[DFT (r2SCAN)] Ca2Ni4GeSb3 (space group P-4m2): N(EF) with SOC = 0.52 per eV per atom
[DFT (r2SCAN)] triclinic KCu(SO4)2 (space group P-1, No. 2): potassium electric field gradient (Vzz) = -2.25 ×10²¹ V/m², EFG asymmetry parameter η at the K site = 0.27, modulus of the potassium nuclear quadrupole coupling e²Qq/h = 3.28 MHz, highest K NQR frequency = 1.66 MHz, copper electric field gradient (Vzz) = -16.9 ×10²¹ V/m², EFG asymmetry parameter η at the Cu site = 0.01